We ran harmonic transition-state theory on optB88-vdW//rev-vdW-DF2 on the reaction CuI* → Cu* + I* on Al-terminated θ-CuAl2(001) precovered with 10.9 Al per nm² (slab cell with a surface area of 1.46 nm²) (remark: the same calculation in rev-vdW-DF2 missed its lab check on clean surfaces' barriers; an adsorbed state may be short-lived; it may split as it lands; the saddle has no imaginary mode on a rigid slab) and found that its log₁₀ of the forward rate constant k_f (s⁻¹) at 200 °C is 10.2, its log₁₀ of the forward rate constant k_f (s⁻¹) at 300 °C is 10.6 and its log₁₀ of the forward rate constant k_f (s⁻¹) at 400 °C is 10.8.
When the dissociation of adsorbed CH3NH into adsorbed CH3N and H on Mo(321) is calculated with harmonic transition-state theory on rev-vdW-DF2 (remark: this method missed its lab check on barriers), the log₁₀ of the forward rate constant k_f (s⁻¹) at 200 °C is 4.8, the log₁₀ of the forward rate constant k_f (s⁻¹) at 300 °C is 6.3, the log₁₀ of the forward rate constant k_f (s⁻¹) at 400 °C is 7.3 and the log10 of the reverse rate constant in s⁻¹ at 300 °C, per site at unit coverages is 0.4.
When the reaction cyclo[C(CH3)(SiI)CHCHCHCH]* → (MeCp)* + SiI* on Si-terminated ZrSi2(021) (axes c < a < b) is calculated with harmonic transition-state theory on rev-vdW-DF2 (remark: this method missed its lab check on barriers), the log₁₀ of the forward rate constant k_f (s⁻¹) at 200 °C is 11.8, the log₁₀ of the forward rate constant k_f (s⁻¹) at 300 °C is 12.2, the log₁₀ of the forward rate constant k_f (s⁻¹) at 400 °C is 12.5 and the log10 of the reverse rate constant in s⁻¹ at 300 °C, per site at unit coverages is 4.0.
We ran harmonic transition-state theory on r²SCAN+rVV10//rev-vdW-DF2 on SiClF2* → SiF2* + Cl* on the Si-terminated C54-TiSi2(111) surface (remark: the same calculation in rev-vdW-DF2 missed its lab check on barriers; the saddle has no imaginary mode on a rigid slab) and found that its log₁₀ of the forward rate constant k_f (s⁻¹) at 200 °C is 9.3, its log₁₀ of the forward rate constant k_f (s⁻¹) at 300 °C is 9.9, its log₁₀ of the forward rate constant k_f (s⁻¹) at 400 °C is 10.3 and its log10 of the reverse rate constant in s⁻¹ at 300 °C, per site at unit coverages is 11.7.
When the reaction MoF* + H* → Mo* + HF* on Si-terminated Mo3Si(110) is calculated with harmonic transition-state theory on optB88-vdW//rev-vdW-DF2 (remark: the same calculation in rev-vdW-DF2 missed its lab check on barriers; the saddle is only one stage's, and another may be higher; DFT didn't follow the whole path), the log10(k_f/s⁻¹) at 200 °C, per site at unit coverages is -2.5, the log10(k_f/s⁻¹) at 300 °C, per site at unit coverages is 0.2, the log10(k_f/s⁻¹) at 400 °C, per site at unit coverages is 2.2 and the log10 of the reverse rate constant in s⁻¹ at 300 °C, per site at unit coverages is 12.7.
We ran harmonic transition-state theory on r²SCAN+rVV10//rev-vdW-DF2 on decomposition of adsorbed CH3CH to adsorbed CH3 and adsorbed CH on the Rh(211) surface (remark: the same calculation in rev-vdW-DF2 missed its lab check on barriers; the slab's lower magnetic state isn't used) and found that its log₁₀ of the forward rate constant k_f (s⁻¹) at 200 °C is 4.3, its log₁₀ of the forward rate constant k_f (s⁻¹) at 300 °C is 5.7, its log₁₀ of the forward rate constant k_f (s⁻¹) at 400 °C is 6.7 and its log10 of the reverse rate constant in s⁻¹ at 300 °C, per site at unit coverages is 0.0.
We ran harmonic transition-state theory on rev-vdW-DF2 on MoO(NH3)(OH)* → MoO2(NH3)* + H* on the Mo/N-terminated β-Mo2N(001) surface (remark: this method missed its lab check on barriers) and found that its log₁₀ of the forward rate constant k_f (s⁻¹) at 200 °C is 6.5, its log₁₀ of the forward rate constant k_f (s⁻¹) at 300 °C is 7.6, its log₁₀ of the forward rate constant k_f (s⁻¹) at 400 °C is 8.4 and its log10 of the reverse rate constant in s⁻¹ at 300 °C, per site at unit coverages is 0.9.
When CCC* dissociation to C2* and C* over Si-terminated tetragonal MoSi2 (112) is calculated with harmonic transition-state theory on rev-vdW-DF2 (remark: this method missed its lab check on barriers; the surface itself rearranges), the log₁₀ of the forward rate constant k_f (s⁻¹) at 200 °C is -5.2, the log₁₀ of the forward rate constant k_f (s⁻¹) at 300 °C is -2.0, the log₁₀ of the forward rate constant k_f (s⁻¹) at 400 °C is 0.2 and the log10 of the reverse rate constant in s⁻¹ at 300 °C, per site at unit coverages is 7.5.
When SiH2CH3(a) → CH3(a) + SiH2(a) on the (110) face of CsCl-prototype RuSi terminated by both Ru and Si is calculated with harmonic transition-state theory on r²SCAN+rVV10//rev-vdW-DF2 (remark: the same calculation in rev-vdW-DF2 missed its lab check on barriers), the log₁₀ of the forward rate constant k_f (s⁻¹) at 200 °C is -1.0, the log₁₀ of the forward rate constant k_f (s⁻¹) at 300 °C is 1.4, the log₁₀ of the forward rate constant k_f (s⁻¹) at 400 °C is 3.1 and the log10 of the reverse rate constant in s⁻¹ at 300 °C, per site at unit coverages is 10.2.
When SiH3SiH2* → SiH3* + SiH2* on Si-terminated tetragonal WSi2(112) is calculated with harmonic transition-state theory on optB88-vdW//rev-vdW-DF2 (remark: the same calculation in rev-vdW-DF2 missed its lab check on barriers; no saddle, as the path falls straight to the products), the log₁₀ of the forward rate constant k_f (s⁻¹) at 200 °C is 6.6, the log₁₀ of the forward rate constant k_f (s⁻¹) at 300 °C is 7.5, the log₁₀ of the forward rate constant k_f (s⁻¹) at 400 °C is 8.2 and the log10 of the reverse rate constant in s⁻¹ at 300 °C, per site at unit coverages is 3.6.
When the reaction Al(CH3CH(CH2)CH3)3Cl* + NiCl* → Al(CH3CH(CH2)CH3)2Cl* + Ni(CH3CH(CH2)CH3)Cl* on Al/Ni-terminated NiAl(110) is calculated with harmonic transition-state theory on rev-vdW-DF2 (remark: this method missed its lab check on barriers; only an estimate, as no saddle converged), the log10(k_f/s⁻¹) at 200 °C, per site at unit coverages is 10.4, the log10(k_f/s⁻¹) at 300 °C, per site at unit coverages is 10.9, the log10(k_f/s⁻¹) at 400 °C, per site at unit coverages is 11.3 and the log10 of the reverse rate constant in s⁻¹ at 300 °C, per site at unit coverages is 0.9.
We ran harmonic transition-state theory on rev-vdW-DF2 on CH3NH(a) → CH2NH(a) + H(a) on CoSi(100)-Co/Si (remark: this method missed its lab check on barriers) and found that its log₁₀ of the forward rate constant k_f (s⁻¹) at 200 °C is 4.8, its log₁₀ of the forward rate constant k_f (s⁻¹) at 300 °C is 6.2, its log₁₀ of the forward rate constant k_f (s⁻¹) at 400 °C is 7.1 and its log10 of the reverse rate constant in s⁻¹ at 300 °C, per site at unit coverages is 8.5.
We ran harmonic transition-state theory on r²SCAN+rVV10//rev-vdW-DF2 on dissociation of adsorbed cyclo[CCHCHCHCHCH] into cyclo[CCCHCHCHCH]* and H* on Ir(211) (remark: the same calculation in rev-vdW-DF2 missed its lab check on barriers) and found that its log₁₀ of the forward rate constant k_f (s⁻¹) at 200 °C is 3.3, its log₁₀ of the forward rate constant k_f (s⁻¹) at 300 °C is 5.1, its log₁₀ of the forward rate constant k_f (s⁻¹) at 400 °C is 6.3 and its log10 of the reverse rate constant in s⁻¹ at 300 °C, per site at unit coverages is 4.4.
When Si2Cl6(ads) → 2 SiCl3(ads) on NiSi2(111) with Si termination is calculated with harmonic transition-state theory on r²SCAN+rVV10//rev-vdW-DF2 (remark: the same calculation in rev-vdW-DF2 missed its lab check on barriers; a lower path, on which other bonds change too, may exist; only an estimate, as no saddle converged), the log₁₀ of the forward rate constant k_f (s⁻¹) at 200 °C is -0.4, the log₁₀ of the forward rate constant k_f (s⁻¹) at 300 °C is 1.9, the log₁₀ of the forward rate constant k_f (s⁻¹) at 400 °C is 3.5, the log10 of the reverse rate constant in s⁻¹ at 300 °C, per site at unit coverages is -11.8 and the common logarithm of the reaction probability per molecule striking the surface from the gas at 300 °C is -11.1.
When the dissociation of SiH2N(C(CH3)(NCH3))(CH3)* into SiHN(C(CH3)(NCH3))(CH3)* and H* on Ru(10-15) is calculated with harmonic transition-state theory on rev-vdW-DF2 (remark: this method missed its lab check on barriers), the log₁₀ of the forward rate constant k_f (s⁻¹) at 200 °C is 12.3, the log₁₀ of the forward rate constant k_f (s⁻¹) at 300 °C is 12.5, the log₁₀ of the forward rate constant k_f (s⁻¹) at 400 °C is 12.7 and the log10 of the reverse rate constant in s⁻¹ at 300 °C, per site at unit coverages is 7.0.
When the surface reaction AlCl(ads) + H(ads) → Al(ads) + HCl(ads) on Al/Rh-terminated RhAl(110) is calculated with harmonic transition-state theory on r²SCAN+rVV10//rev-vdW-DF2 (remark: the same calculation in rev-vdW-DF2 missed its lab check on barriers; no saddle, and the path may rise further), the log10(k_f/s⁻¹) at 200 °C, per site at unit coverages is -13.4, the log10(k_f/s⁻¹) at 300 °C, per site at unit coverages is -8.7, the log10(k_f/s⁻¹) at 400 °C, per site at unit coverages is -5.4 and the log10 of the reverse rate constant in s⁻¹ at 300 °C, per site at unit coverages is 12.8.
When CH2NH(a) → CH2N(a) + H(a) on Al3Sc(111)-Al/Sc is calculated with harmonic transition-state theory on rev-vdW-DF2 (remark: this method missed its lab check on barriers), the log₁₀ of the forward rate constant k_f (s⁻¹) at 200 °C is 0.1, the log₁₀ of the forward rate constant k_f (s⁻¹) at 300 °C is 2.4, the log₁₀ of the forward rate constant k_f (s⁻¹) at 400 °C is 4.0, the log10 of the reverse rate constant in s⁻¹ at 300 °C, per site at unit coverages is 1.3 and the common logarithm of the reaction probability per molecule striking the surface from the gas at 300 °C is 0.0.
We ran harmonic transition-state theory on optB88-vdW//rev-vdW-DF2 on SiFCH3(ads) → SiCH3(ads) + F(ads) on Si-terminated PtSi(011) (axes b < a < c) (remark: the same calculation in rev-vdW-DF2 missed its lab check on barriers) and found that its log₁₀ of the forward rate constant k_f (s⁻¹) at 200 °C is 7.3, its log₁₀ of the forward rate constant k_f (s⁻¹) at 300 °C is 8.2, its log₁₀ of the forward rate constant k_f (s⁻¹) at 400 °C is 8.8 and its log10 of the reverse rate constant in s⁻¹ at 300 °C, per site at unit coverages is 4.6.
We ran harmonic transition-state theory on optB88-vdW//rev-vdW-DF2 on the reaction CH3CCHC* → CH2CCHC* + H* on Ni/Si-terminated NiSi(010) (axes b < a < c) (remark: the same calculation in rev-vdW-DF2 missed its lab check on barriers) and found that its log₁₀ of the forward rate constant k_f (s⁻¹) at 200 °C is 2.8, its log₁₀ of the forward rate constant k_f (s⁻¹) at 300 °C is 4.5, its log₁₀ of the forward rate constant k_f (s⁻¹) at 400 °C is 5.8 and its log10 of the reverse rate constant in s⁻¹ at 300 °C, per site at unit coverages is 6.2.
When the reaction CH3CH2I* → CH2CH2I* + H* on W(110) is calculated with harmonic transition-state theory on RPBE//rev-vdW-DF2 (remark: further bonds break past the saddle), the log₁₀ of the forward rate constant k_f (s⁻¹) at 200 °C is 10.1, the log₁₀ of the forward rate constant k_f (s⁻¹) at 300 °C is 10.5, the log₁₀ of the forward rate constant k_f (s⁻¹) at 400 °C is 10.7, the log10 of the reverse rate constant in s⁻¹ at 300 °C, per site at unit coverages is 8.8 and the common logarithm of the reaction probability per molecule striking the surface from the gas at 300 °C is -1.5.
We ran harmonic transition-state theory on rev-vdW-DF2 on CH3O(ads) → CH3(ads) + O(ads) on Si-terminated IrSi(011) (axes b < a < c) (remark: this method missed its lab check on barriers) and found that its log₁₀ of the forward rate constant k_f (s⁻¹) at 200 °C is -10.5, its log₁₀ of the forward rate constant k_f (s⁻¹) at 300 °C is -6.6, its log₁₀ of the forward rate constant k_f (s⁻¹) at 400 °C is -3.8 and its log10 of the reverse rate constant in s⁻¹ at 300 °C, per site at unit coverages is -5.6.
When the surface step CH3N(CH3)CHO* + O* → CH3N(CH3)CO* + OH* on the (111) face of copper is calculated with harmonic transition-state theory on rev-vdW-DF2 (remark: this method missed its lab check on barriers), the log10(k_f/s⁻¹) at 200 °C, per site at unit coverages is 6.3, the log10(k_f/s⁻¹) at 300 °C, per site at unit coverages is 7.5, the log10(k_f/s⁻¹) at 400 °C, per site at unit coverages is 8.3 and the log10 of the reverse rate constant in s⁻¹ at 300 °C, per site at unit coverages is 5.6.
We ran harmonic transition-state theory on r²SCAN+rVV10//rev-vdW-DF2 on the dissociation of adsorbed CH2N into adsorbed CH2 and adsorbed N on the N-terminated (10-11) surface of ε-TaN (remark: the same calculation in rev-vdW-DF2 missed its lab check on barriers) and found that its log₁₀ of the forward rate constant k_f (s⁻¹) at 200 °C is -4.2, its log₁₀ of the forward rate constant k_f (s⁻¹) at 300 °C is -1.1, its log₁₀ of the forward rate constant k_f (s⁻¹) at 400 °C is 1.1 and its log10 of the reverse rate constant in s⁻¹ at 300 °C, per site at unit coverages is -5.6.
When the reaction iPr-amd* → CH3CH(CH2)NC(CH3)NCH(CH3)CH3* + H* on Co(0001) (iPr-amd: N,N'-diisopropylacetamidinate) is calculated with harmonic transition-state theory on optB88-vdW//rev-vdW-DF2 (remark: the same calculation in rev-vdW-DF2 missed its lab check on barriers), the log₁₀ of the forward rate constant k_f (s⁻¹) at 200 °C is 3.7, the log₁₀ of the forward rate constant k_f (s⁻¹) at 300 °C is 5.1, the log₁₀ of the forward rate constant k_f (s⁻¹) at 400 °C is 6.2 and the log10 of the reverse rate constant in s⁻¹ at 300 °C, per site at unit coverages is 5.0.
We ran harmonic transition-state theory on RPBE//rev-vdW-DF2 on the dissociation of Ru(CH3NC(CH3)NCH2)* into Ru* and CH3NC(CH3)NCH2* on Al-terminated RuAl(100) and found that its log₁₀ of the forward rate constant k_f (s⁻¹) at 200 °C is -0.9, its log₁₀ of the forward rate constant k_f (s⁻¹) at 300 °C is 1.6, its log₁₀ of the forward rate constant k_f (s⁻¹) at 400 °C is 3.4 and its log10 of the reverse rate constant in s⁻¹ at 300 °C, per site at unit coverages is 1.2.
When the surface reaction CH3C(CH)NCCH2_ads → CH3CCH_ads + CH2CN_ads on CoSi2(111), Si termination is calculated with harmonic transition-state theory on RPBE//rev-vdW-DF2, the log₁₀ of the forward rate constant k_f (s⁻¹) at 200 °C is 0.2, the log₁₀ of the forward rate constant k_f (s⁻¹) at 300 °C is 2.4, the log₁₀ of the forward rate constant k_f (s⁻¹) at 400 °C is 3.9 and the log10 of the reverse rate constant in s⁻¹ at 300 °C, per site at unit coverages is 2.2.